DFT results

Rh deposition on a Rh(111) substrate by thermal ALD with sequential CpRh(η2-C2H4)2 and HCOOH exposures, doses: 10 Pa for 2 s then 100 Pa for 10 s, with 5 s purges by a mean-field microkinetic model on rev-vdW-DF2 (worse than guessing on published processes) (remark: this model missed its lab check; the model has no sink for the precursor's carbon, so any that stays limits growth; no growth of Rh, with solid C favoured; that may be false, as this functional puts deposition too far uphill) => net Rh gain per ALD cycle at a substrate temperature of 100 °C 0.00 atoms/nm², net Rh gain per ALD cycle at a substrate temperature of 200 °C 0.00 atoms/nm², net Rh gain per ALD cycle at a substrate temperature of 300 °C 0.00 atoms/nm²